Calculated properties

DFT-r2SCAN predicts that Al vacancy in Al3Ni (space group Pnma) (remark: this method missed its lab check on diffusion in compounds) has an effective formation energy (stoichiometric crystal at 300 °C) of 1.50 eV.
HSE06+rVV10 on r²SCAN+rVV10 geometries predicts that a single Ru atom on unsupported pristine trigonal-prismatic (1H) monolayer WSe2 at 4% equibiaxial tensile strain (remark: not checked against measurements) has a barrier to pass through the sheet from its deepest site of 1.01 eV.
DFT-HSE06 gives P21/c Hf0.5Zr0.5O2 with 6.25% of the cations replaced by Sn (no applied stress, one SQS realization with cell contents Hf15Zr15Sn2O64) (remark: not checked against measurements) a shortest edge of the pseudocubic cell of 5.137 Å, a middle edge of the pseudocubic cell of 5.172 Å and a longest edge of the pseudocubic cell of 5.325 Å.
ωB97M-V//r²SCAN+rVV10 gives the reaction Mg(C5H5)2(g) + H* → MgC5H5* + C5H6(g) (exchange with a surface group; the molecule's C atom bonds to the surface group's H atom, and the rest of the molecule stays on the surface) at a surface N atom on H-covered GaN(000-1) (H on three top atoms in four, 1.05 nm² cell) (remark: not checked against measurements; a lower path may exist; includes a rearrangement after desorption) an overall barrier (largest rise from any state to a later one, desorption included) of 1.64 eV.
DFT-r2SCAN gives vacant O site near the junction of GeO2 with the (001) surface of Ge (Δz = 0.8 Å into Ge from interface 2, site with coordination 2 (all Ge)) (remark: one site in one model; not converged with the cell's size; the same calculation in HSE06 missed its lab check) an effective correlation energy U (charge -1) of 0.04 eV.
DFT-r2SCAN gives substitutional F solute on the O site at the (0001) deformation fault (I2) in hexagonal zinc oxide (ZnO) (space group P63mc) (q = +1) a Bader charge of F (on the site nearest the fault plane) of -0.80 e, a distance from F to its nearest atom (on the site nearest the fault plane) of 2.166 Å, a Bader charge of F (far from the fault) of -0.81 e and a distance from F to its nearest atom (far from the fault) of 2.164 Å.
one-shot HSE06 on r²SCAN+rVV10 orbitals and geometries gives a substrate-free HfO2 film 5 cation layers thick, cut parallel to the (111) plane of the monoclinic P21/c crystal (H2O coverage of 2 per 49 Å² on each side) (remark: not checked against measurements; sensitive to the arrangement of H; the k-mesh can miss a band edge) an ionisation energy (mean of both faces) of 7.57 eV, an electron affinity (mean of both faces) of 1.67 eV and a calculated band gap (counting any surface states) of 5.90 eV.
rev-vdW-DF2 gives the reaction SiH2CH2CHCH2* → SiHCH2CHCH2* + H* on Si-terminated NiSi2(111) (remark: not checked against measurements) a reaction energy (each species adsorbed separately) of -0.21 eV.
DLPNO-CCSD(T)/CBS//B3LYP-D4 plus ωB97M-V/SMD solvation predicts that the oxidation of the Si-Si bond in the silicon cluster model Si(SiH3)2(OH)-SiH3 by H2O2 in aqueous solution (reactants plus 3 explicit H2O, etchant conc. 1 M, multistep oxidative route) (remark: this method missed its lab check) has a Gibbs energy of the reactant complex relative to the separated reactants (25 °C) of 27.3 kJ/mol, a Gibbs energy of the intermediate relative to the separated reactants (adduct, 25 °C) of 93.9 kJ/mol, a Gibbs energy of the second transition state relative to the separated reactants (Si-O forms, Si-Si breaks, O-O breaks and 3 H transfers, 25 °C) of 109.2 kJ/mol and a Gibbs energy of the product complex relative to the separated reactants (25 °C) of -500.9 kJ/mol.
DFT-r2SCAN predicts that Ir_Ta in B-tantalum pentoxide (remark: the spin is unsure) has a unpaired electrons (charge -2) of 0.0, a local moment on the Ir atom (charge +3, in its PAW sphere) of 0.39 μB, a local moment on the Ir atom (charge +2, in its PAW sphere) of 0.89 μB, a local moment on the Ir atom (charge +1, in its PAW sphere) of 1.41 μB, a local moment on the Ir atom (charge 0, in its PAW sphere) of 1.05 μB and a local moment on the Ir atom (charge -1, in its PAW sphere) of 0.62 μB.
r²SCAN ΔSCF on HSE06 geometries predicts that a Si atom (bonded to 3 O at 1.63 to 1.65 Å and 1 Si at 2.47 Å; 1.4 Å from the defect's centre; 2.2 Å into the amorphous SiO2 from the Si/SiO2 interface at the channel's lower face) at an O vacancy (charge 0; 0.9 Å into the amorphous SiO2 from the Si/SiO2 interface at the channel's lower face) in a stack of HfO2/SiO2 on Si(001) (remark: atoms' shifts narrowly missed their lab check; one small model of the interface; the frozen core made Si's shifts 12% too large in test molecules; includes this model's interface dipole) has a core-level Si 2p binding-energy shift (relative to the mean line inside the Si without the defect) of 3.05 eV.
rev-vdW-DF2//r²SCAN+rVV10 predicts that the etch step (*Si)(*SiH)SiF2 + HF(g) + H2O(g) → (*Si)SiF3 + *SiH2 + H2O(g) (HF breaking the Si-Si chain bond, with H2O as the proton's relay; once the site has reacted with 1 HF) on (110) surface of silicon with every outermost atom terminated by a single hydrogen atom (simulation box with 1.25 nm² in-plane area) (remark: r2SCAN+rVV10 missed its lab check on barriers; a lower path may exist) has an activation barrier (from the adsorbed state) of 1.27 eV, a transition-state energy (relative to the separated reactants) of 0.49 eV and a reverse barrier (from the adsorbed products) of 1.29 eV.
r²SCAN+rVV10//rev-vdW-DF2 gives the AlI3 adsorbate on the Al/Ir-terminated IrAl(110) facet (remark: the same calculation in rev-vdW-DF2 missed its lab check) an adsorption energy (negative if bound) of -3.60 eV and a formation energy (against Al(s), HI(g) and H2(g)) of -6.44 eV.
r²SCAN-D4/SMD//B3LYP-D4 with 12 explicit outer waters gives the reaction [Cr(H2PO4)(H2O)5]²⁺ ⇌ [Cr(HPO4)(H2O)5]⁺ + H⁺ in aqueous solution (ligand, in any protonation state: phosphate) (remark: the same calculation in ωB97M-V/SMD missed its lab check; the method's mean absolute error on like measurements is 2.6 log units) a pKa at 25 °C of -3.8.
harmonic transition-state theory on optB88-vdW//rev-vdW-DF2 gives the elementary reaction *Al(acac)Cl2 → *Al(acac)Cl + *Cl over Al/Co-terminated CoAl(110) (acac: acetylacetonate) (remark: the same calculation in rev-vdW-DF2 missed its lab check on barriers; the saddle has no imaginary mode on a rigid slab) a log10 of the forward rate constant in s⁻¹ (200 °C) of 9.3, a log10 of the forward rate constant in s⁻¹ (300 °C) of 9.8, a log10 of the forward rate constant in s⁻¹ (400 °C) of 10.1 and a log10 of the reaction probability per collision from the gas (300 °C) of 0.0.
PW6B95-D3(BJ)//ωB97X-D3(BJ) (ωB97X-V for some structures) gives MoCl5 + SiH2Cl2 → Mo(SiHCl2)Cl4 + HCl (silylation, gas phase) (remark: not checked against measurements) an activation enthalpy at 298 K (from separated reactants, doublet path) of 82.6 kJ/mol.
harmonic transition-state theory on RPBE//rev-vdW-DF2 gives the reaction SiHCl3* → SiHCl2* + Cl* on Rh(211) (remark: it probably has a faster way to split; the saddle is mainly another motion than the bond's breaking; further bonds break past the saddle) a log10 of the backward rate constant in s⁻¹ (300 °C, per site at unit coverages) of -4.6 and a log10 of the reaction probability per collision from the gas (300 °C) of -6.7.
ωB97M-V/C-PCM//B3LYP-D4 gives Si-Si bond cleavage in SiH2(OH)-Si(SiH3)3 (a cluster model of silicon) by OH⁻ in aqueous solution (associative pathway, 3 additional explicit waters, etchant concentration 1 mol/L) (remark: this method missed its lab check) a Gibbs energy barrier at 25 °C (largest rise from the reactants or any minimum reached first) of 54.4 kJ/mol and a log10 of the Eyring rate per bond in s⁻¹ (25 °C, 1 mol/L of etchant) of 3.3.
DFT-HSE06 gives the V_Mg–V_O center in rock-salt magnesium oxide (most stable geometry for each charge state) (remark: not checked against measurements) a transition level above valence band (-1/-2) of 4.99 eV, a pressure coefficient of the transition level's height above the valence band (-1/-2) of 19 meV/GPa and a pressure coefficient of the transition level's depth below the conduction band (-1/-2) of 45 meV/GPa.
LAK + Boltzmann transport with a constant mean free path predicts that tetragonal YIr4B4 (space group P42/n) (geometry optimized at the r²SCAN level) (remark: the same calculation in r2SCAN missed its lab check; so anisotropic that a polycrystal's value can lie far from the mean) has an ordinary weak-field Hall coefficient at 295 K (negative if electron-like) (field along a) of 6.07 ×10⁻¹⁰ m³/C, an ordinary weak-field Hall coefficient at 295 K (negative if electron-like) (field along c) of -5.65 ×10⁻¹⁰ m³/C and an ordinary weak-field Hall coefficient at 295 K (negative if electron-like) (averaged over directions) of 2.17 ×10⁻¹⁰ m³/C.
r²SCAN ΔSCF gives the nearest metal to an H on metal at an O vacancy holding one H (charge +1) in a-InGaZnO4 obtained at a quenching rate of 3 K ps⁻¹ (remark: not checked against measurements; a learned potential made the glass; most sites include a lasting rearrangement of the glass) a scatter (1σ) of the core-level Ga 2p binding-energy shift (over 9 sites where that is Ga) of 0.21 eV.
r²SCAN+rVV10 predicts that the tetragonal polymorph of HfO2 (P42/nmc) with cerium replacing 6.25% of the host cations (Hf30Ce2O64 SQS supercell, one configuration, matched to the polar phase's (111) plane at +1% biaxial strain, own lowest-energy orientation) (remark: the tetragonal cell is distorted, and is tetragonal only on average; the atoms moved further after the cell was relaxed, which leaves some stress) has a volume per cation site of 33.82 Å³ and a mean in-plane stress (positive if tensile) of 0.4 GPa.
r²SCAN + Boltzmann transport with a constant relaxation time predicts that hexagonal Ni6Si2B (space group P-62m) (geometry optimized at the r²SCAN level) (remark: this method missed its lab check on Hall coefficients for a constant mean free path; so anisotropic that a polycrystal's value can lie far from the mean) has an ordinary weak-field Hall coefficient at 295 K (negative if electron-like) (field along a) of 1.55 ×10⁻¹⁰ m³/C, an ordinary weak-field Hall coefficient at 295 K (negative if electron-like) (field along c) of -1.79 ×10⁻¹⁰ m³/C and an ordinary weak-field Hall coefficient at 295 K (negative if electron-like) (averaged over directions) of 0.441 ×10⁻¹⁰ m³/C.
r²SCAN+rVV10 predicts that 1,3-dimethylimidazol-2-ylidene adsorbed on hydroxylated α-Al2O3(0001), with 15.3 bridging OH per nm² (undissociated, 0.73 molecules/nm²) (remark: not checked against measurements) has an adsorption energy (negative if bound) of -0.90 eV.